Simulation summary

At the r2SCAN level, Br1 Cl3 Cs1 O1 V1 (No. 1) (under biaxial strain of +2% in the (100) plane, other dimensions fixed) shows an energy relative to the unstrained cell of 1.543 meV/atom and a mean in-plane stress, positive in tension of 0.394 GPa.

At the PET-MAD-S 1.6 (machine-learned potential) level, O3 Si1 Sr1 (No. 221) (-1.6% uniaxial strain parallel to [110]) shows an energy relative to the unstrained cell of 3.331 meV/atom and a uniaxial stress, positive in tension of -6.859 GPa.